Simulation summary

- Pb₃SnCs₄Sb₄ (#156): DFT (PBEsol) me* 0.21 m₀
- ordered YOBr₀.₅I₀.₅ (#99): r2SCAN+D3(BJ)-ATM mean atomic volume 22.1 Å3/atom
- Fe₂RuIrSr₂Si₄ (#21): HSE06 hybrid DFT magnetization M 0.36 μ_B/atom
- FeAuF6 (R-3), +1.6% biaxial strain in the (10-10) plane: DFT (PBEsol) calculated bandgap energy 0.23 eV
- YAlGa (P-6m2): GAM (remark: doubtful: it relaxed to a cell whose proportions differ from the given one's by over 8%) C13 52.31 GPa, C33 141.1 GPa, C44 104.5 GPa, unscreened plasma energy averaged over polarisation directions 4.704 eV, ab-plane unscreened plasma frequency 3.871 eV, c-axis unscreened plasma energy 6.034 eV
- Y2PtCu (P4/mmm): DFT (PBEsol) lowest ω_opt(Γ) (< 0 if imaginary) 29.20 cm⁻¹, ρab (phonon-limited, 300 K) 21.31 uOhm cm, 300 K lattice-scattering resistivity along c 16.49 uOhm cm, total EPC strength λ 0.525, electron MFP at 300 K 5.418 nm
- PbCu₂Cl₆ (#146): HSE06+D3(BJ) mean atomic volume 23.3 Å3/atom
- YAl2Ga2N5 (R3m): r2SCAN+rVV10 calculated bandgap energy 2.45 eV
- Bi₂Ge₂O₇ (#12), pressure: 12 GPa: DFT (PBEsol) lowest ω_opt(Γ) (< 0 if imaginary) 50.58 cm⁻¹, average high-frequency dielectric constant 5.509, mean long-wavelength refractive index 2.347
- BeCsP (#129): r2SCAN meta-GGA me* 0.28 m₀
- CuTi₂Ge (#123), +1% (001) biaxial strain: HSE06 hybrid DFT calculated bandgap energy 0.00 eV
- H₃OI (#160): DD-RSH-CAM calculated bandgap energy 6.62 eV
- Mo2Co3Ni (P-6m2): DFT-LDA calculated bandgap energy 0.00 eV
- B₅P₂As₂Sb (#44): r2SCAN meta-GGA directionally averaged hole effective mass (harmonic mean) 0.308 m₀
- Ni₆SiGa (#123): r2SCAN meta-GGA spin polarization around the Fermi energy -67.97 %, largest on-site spin moment 0.265 Bohr magnetons
- SrMgZn2 (R3m): DFT (PBEsol) basal-plane ρλ 11.71 10⁻¹⁶ Ω m², c-axis resistivity–mean free path product 22.82 10⁻¹⁶ Ω m², Voigt-Reuss-Hill Poisson ratio ν_VRH 0.261, longitudinal wave velocity of the polycrystalline aggregate 3.897 km/s, polycrystalline transverse sound velocity 2.216 km/s, elastic-constant Debye temperature TD 251.9 K
- RuPdGaAl (F-43m): HSE06 hybrid DFT lowest ω_opt(Γ) (< 0 if imaginary) 180.5 cm⁻¹
- Al₂Rh₃La (#191): DFT-LDA near-Fermi-level density of states (DOS, window half-width ≈ 0.2 eV) 0.525 states/eV per atom
- zinc-blende gallium arsenide, +1.2% uniaxial strain parallel to [111]: PBEsol on HSE06 bands with spin–orbit coupling isotropic average of the electron mobility at T = 300 K 9801 cm2/V·s, μe along the stress axis at 300 K 9881 cm2/V·s, average μe perpendicular to the stress direction at T = 300 K 9762 cm2/V·s, hole mobility μh at 300 K (averaged over directions) 546.5 cm2/V·s, hole mobility parallel to the applied stress at 300 K 233.1 cm2/V·s, mean transverse hole mobility μh (⊥ loading axis, T = 300 K) 703.2 cm2/V·s; vs observed: unstrained GaAs (F-43m): hole mobility = 400 cm²/(V s) (low field); unstrained GaAs (ZnS type, F-43m): electron mobility = 8500 cm²/(V s)
- Si₂Ge₃C (#44): DFT-LDA mean atomic volume 17.2 Å3/atom
- SrBa₂As₂ (#164): r2SCAN meta-GGA C33 40.71 GPa, C44 20.38 GPa, ω_max(Γ) of the simulation cell 143.8 cm⁻¹, ΔH_mix relative to Sr₃As₂ (P-3m1) and Ba₃As₂ (P-3m1) 36.74 meV per atom, Voigt-Reuss-Hill Poisson ratio ν_VRH 0.328, longitudinal wave velocity of the polycrystalline aggregate 3.284 km/s
- ordered Zn₀.₅Cd₀.₂₅Hg₀.₂₅S₀.₇₅Se₀.₂₅ (#38): MACE-MPA-0 (machine-learned potential) polycrystalline transverse sound velocity 1.997 km/s, elastic-constant Debye temperature TD 230.7 K
- NaLaOSe (#129): r2SCAN meta-GGA formation enthalpy -2.55 eV atom⁻¹
- AlZnMgCuS₄ (#82): optB88-vdW formation enthalpy -1.16 eV atom⁻¹